Calculated properties

## formation of C3H5⁻ (allyl anion) and neutral Ca by DEA to gaseous Ca(allyl)
ωB97M-V//ωB97X-D3(BJ) results
remark: not checked against measurements
reaction threshold energy from thermochemistry at 0 K: 0.93 eV

## the gas-phase dissociative ionization e⁻ + IrCp(C2H4) → IrCp⁺ + C2H4 + 2 e⁻
B2GP-PLYP-D3(BJ)//ωB97X-D3(BJ) results
remark: not checked against measurements
reaction threshold energy from thermochemistry at 0 K: 9.48 eV

## electron-induced heterolytic cleavage of gas-phase NS into the N cation and the S anion
B2GP-PLYP-D3(BJ)//ωB97X-D3(BJ) results
remark: not checked against measurements
reaction threshold energy from thermochemistry at 0 K: 17.16 eV

## gas-phase EI fragmentation pathway CH2CHO + e⁻ → CHCHO + H⁺ + 2e⁻, parent molecule: vinoxy radical
CCSD(T)//ωB97X-D3(BJ) results
remark: not checked against measurements; a species has a lower, rearranged form
reaction threshold energy from thermochemistry at 0 K: 18.28 eV

## EI fragmentation TiCl(NH2)2 + e⁻ → [NH2]⁺ + TiCl(NH2) + 2e⁻ (gas phase)
PBE0-D3(BJ)//ωB97X-D3(BJ) results
remark: not checked against measurements
reaction threshold energy from thermochemistry at 0 K: 15.03 eV

## gas-phase dissociative electron attachment e⁻ + PPhCl2 → PCl2⁻ + Ph
ωB97M-V//ωB97X-D3(BJ) results
remark: not checked against measurements
reaction threshold energy from thermochemistry at 0 K: 1.83 eV

## gas-phase DEA reaction MoSCl4 + e⁻ → MoCl4⁻ + S
B2GP-PLYP-D3(BJ)//ωB97X-D3(BJ) results
remark: not checked against measurements
reaction threshold energy from thermochemistry at 0 K: 0.73 eV

## gas-phase DEA reaction TaF4(NH2) + e⁻ → TaF3(NH2)⁻ + F
PBE0-D3(BJ)//ωB97X-D3(BJ) results
remark: not checked against measurements
reaction threshold energy from thermochemistry at 0 K: 4.86 eV

## reaction Zr(SiCl3)Cl3(g) + e⁻ → ZrCl3⁻(g) + SiCl3(g)
r2SCAN-D4//ωB97X-D3(BJ) results
remark: not checked against measurements; a ground state's spin is unsure
reaction threshold energy from thermochemistry at 0 K: 1.03 eV

## the gas-phase dissociative electron attachment e⁻ + Ir(CO)(CNMe) → Ir(CNMe)⁻ + CO, CNMe: methyl isocyanide
CCSD(T)//ωB97X-D3(BJ) results
remark: not checked against measurements; includes a large, rough spin-orbit shift
reaction threshold energy from thermochemistry at 0 K: 1.09 eV

## reaction W(C6H6)2(g) + e⁻ → W(C6H6)⁻(g) + C6H6(g)
ωB97M-V//ωB97X-D3(BJ) results
remark: not checked against measurements; a ground state's spin is unsure
reaction threshold energy from thermochemistry at 0 K: 3.29 eV

## gas-phase dissociative ionization e⁻ + Ru(C2Me2)(CO)4 → Ru(CO)4⁺ + MeC≡CMe + 2 e⁻, C2Me2: 2-butyne
r2SCAN-D4//ωB97X-D3(BJ) results
remark: not checked against measurements
reaction threshold energy from thermochemistry at 0 K: 8.84 eV

## gas-phase dissociative ionization e⁻ + NbEtCl4 → NbEtCl3⁺ + Cl + 2 e⁻
r2SCAN-D4//ωB97X-D3(BJ) results
remark: not checked against measurements
reaction threshold energy from thermochemistry at 0 K: 10.44 eV

## the gas-phase dissociative electron attachment e⁻ + GeH3 → GeH2 + H⁻
PBE0-D3(BJ)//ωB97X-D3(BJ) results
remark: not checked against measurements
reaction threshold energy from thermochemistry at 0 K: 1.87 eV

## the gas-phase dissociative electron attachment e⁻ + Se(NH2)(NEtMe) → Se(NH2) + NEtMe⁻
ωB97M-V//ωB97X-D3(BJ) results
remark: not checked against measurements
reaction threshold energy from thermochemistry at 0 K: 1.32 eV

## the gas-phase dissociative ionization e⁻ + NiFCl → NiCl + F⁺ + 2 e⁻
r2SCAN-D4//ωB97X-D3(BJ) results
remark: not checked against measurements
reaction threshold energy from thermochemistry at 0 K: 22.63 eV